When an ordered alloy with Al substituting for 1 of 6 Ga atoms in GaN (gallium nitride) (P6_3mc) (wurtzite, charge-neutral Ga5AlN6 supercell, space group P31m, (10-10)[-12-10] shear, other stress components relaxed) is calculated with r²SCAN, the bond distance r_Al–N (bond with the largest elongation, shear strain 0%) is 1.888 angstrom, the bond distance r_Al–N (bond with the largest elongation, shear strain 1.4%) is 1.891 angstrom, the bond distance r_Al–N (bond with the largest elongation, shear strain 3.5%) is 1.896 angstrom, the bond distance r_Al–N (bond with the largest elongation, shear strain 7%) is 1.904 angstrom, the bond distance r_Al–N (bond with the largest elongation, shear strain 10.5%) is 1.912 angstrom and the bond distance r_Al–N (bond with the largest elongation, shear strain 14%) is 1.921 angstrom.
When AlN (P63mc) (wurtzite structure, under a constant hydrostatic pressure of 8 GPa, in tension along [2-1-10], other stresses relaxed, stress and strain counted from the hydrostatic state) is calculated with r²SCAN, the length of the most stretched Al–N bond at 0% tensile strain is 1.865 angstrom, the length of the most stretched Al–N bond at 1% tensile strain is 1.870 angstrom, the length of the most stretched Al–N bond at 2.5% tensile strain is 1.877 angstrom, the length of the most stretched Al–N bond at 5% tensile strain is 1.890 angstrom, the length of the most stretched Al–N bond at 7.5% tensile strain is 1.903 angstrom and the length of the most stretched Al–N bond at 10% tensile strain is 1.917 angstrom.